Computed values

Task: estimate the HSEsol result for La3Ag4Sn2Ge2 (C2/m, monoclinic).
Answer: computed band gap 0.00 eV